Simulation summary

Task: estimate the N12-SX result for the (110) face of HgBaKSb (No. 216) (5.8 Å film).
Answer: valence band maximum below the vacuum level 3.09 eV

Task: estimate the DFT-PBEsol result for the (100) face of BiAlSr2O6 (No. 87) (8.3 Å film).
Answer: valence band maximum below the vacuum level 5.74 eV

Q: What does HISS give for the (110) face of HgRbF2Br (No. 11) (15.6 Å film)?
A: The valence band maximum below the vacuum level is 8.18 eV.

Q: What does r²SCAN+rVV10 give for the (110) surface of Ta2SnO6 (C2/m) (3.5 Å film) (remark: doubtful: the cell's symmetry or starting geometry may have kept it from a lower structure)?
A: The valence band maximum below the vacuum level is 6.68 eV.

Q: What does PBEsol+D3(BJ) give for the (100) face of SrCl4 (No. 2) (15.3 Å film)?
A: The valence band maximum below the vacuum level is 7.26 eV.

Task: estimate the DFT (LDA) result for the (100) face of TiZr2GeO8 (No. 65) (9.9 Å film).
Answer: valence band maximum below the vacuum level 7.81 eV

Q: What does DFT-HSE06 give for the (001) face of SnSrRb2Te4 (No. 121) (8.0 Å film)?
A: The valence band maximum below the vacuum level is 5.87 eV.

Task: estimate the r²SCAN+rVV10 result for the (010) face of ordered Hg0.5Zn0.5Se (No. 8) (6.2 Å film).
Answer: valence band maximum below the vacuum level 5.74 eV

Task: estimate the DFT (LDA) result for the (010) face of ZrRb2Cl4Br2 (No. 12) (7.2 Å film).
Answer: valence band maximum below the vacuum level 7.19 eV

Task: estimate the DFT-r2SCAN result for the (100) face of Zn2Cd3S3Te2 (No. 119) (8.4 Å film).
Answer: valence band maximum below the vacuum level 5.38 eV

Task: estimate the DFT-HSE06 result for the (110) face of In2PBi (No. 122) (8.9 Å film).
Answer: valence band maximum below the vacuum level 4.91 eV

Task: estimate the r²SCAN+rVV10 result for the (10-10) face of lead monoselenide (PbSe) (No. 194) (7.3 Å film).
Answer: valence band maximum below the vacuum level 5.00 eV

Task: estimate the DFT-HSE06 result for the (100) face of SnCd2GeP4 (No. 82) (8.7 Å film).
Answer: valence band maximum below the vacuum level 5.27 eV

Task: estimate the HSE03 result for the (100) face of ramsdellite titanium(IV) oxide (18.8 Å film).
Answer: valence band maximum below the vacuum level 8.90 eV
When TiO2 (phase not stated) is measured, the ionisation energy is 7.3 eV.

Task: estimate the DFT-HSE06 result for the (110) face of CoSc2As (No. 38) (7.8 Å film).
Answer: valence band maximum below the vacuum level 3.87 eV

Task: estimate the DFT-HSE06 result for the (11-20) face of Hg3Cd2S2Te3 (No. 160) (8.8 Å film).
Answer: valence band maximum below the vacuum level 5.71 eV

Q: What does DFT (LDA) give for the (11-20) face of AlRbSbH (No. 160) (4.4 Å film)?
A: The valence band maximum below the vacuum level is 3.89 eV.

Q: What does optB86b-vdW give for the (11-20) surface of KZnSb (P-6m2) (11.2 Å film)?
A: The valence band maximum below the vacuum level is 3.76 eV.

Task: estimate the DFT-PBEsol result for the (110) surface of In2GeTe (I-42d) (6.8 Å film).
Answer: valence band maximum below the vacuum level 4.65 eV

Task: estimate the DFT-r2SCAN result for the (11-20) face of AlIn3As2Sb2 (No. 156) (10.9 Å film).
Answer: valence band maximum below the vacuum level 4.95 eV

Q: What does DFT-PBEsol give for S substituting for Br in a sheet of RhBr3 (1 in 24)?
A: The valence band maximum below the vacuum level is 5.90 eV.

Task: estimate the SOGGA result for the (10-10) surface of Cs2SrMnBr6 (P-3m1) (6.7 Å film).
Answer: valence band maximum below the vacuum level 4.81 eV

Q: What does HSE12s give for the (010) face of ordered In0.5Al0.5N (No. 33) (10.0 Å film)?
A: The valence band maximum below the vacuum level is 6.26 eV.

Task: estimate the TASK result for the (100) face of Al5P2AsSb2 (No. 44) (8.2 Å film).
Answer: valence band maximum below the vacuum level 5.62 eV

Task: estimate the r²SCAN+D3(BJ)-ATM result for a neutral Sn-on-Zr antisite in a sheet of ZrSnS4 (36-atom cell).
Answer: valence band maximum below the vacuum level 7.00 eV

Q: What does OFR2 give for the (010) surface of RbNa2Bi (Pmmn) (10.8 Å film)?
A: The valence band maximum below the vacuum level is 2.76 eV.

Q: What does DFT-r2SCAN give for the (100) face of sodium nickel dioxide (NaNiO2) (No. 59) (5.6 Å film)?
A: The valence band maximum below the vacuum level is 4.22 eV.

Task: estimate the PBE0@PBE result for an isolated sheet of CdI2-type hafnium(IV) selenide (4 layers).
Answer: valence band maximum below the vacuum level 6.35 eV

Q: What does HISS give for the (010) face of CaRbBrI2 (No. 11) (9.2 Å film)?
A: The valence band maximum below the vacuum level is 6.83 eV.

Task: estimate the vdW-DF-cx result for the (100) face of ZnCd2S2Te (No. 44) (6.2 Å film) (remark: doubtful: the cells may differ in a second way, such as a distortion that only some of them made, so their differences needn't come from the stated change).
Answer: valence band maximum below the vacuum level 5.42 eV

Q: What does WC give for a (11-20) film of Ca2SF2 (about 10 Å thick (on the ordered crystal's own axes))?
A: The valence band maximum below the vacuum level is 4.63 eV.

Q: What does DFT-PBEsol give for the (010) surface of InNbO4 (P2/c) (17.4 Å film)?
A: The valence band maximum below the vacuum level is 7.00 eV.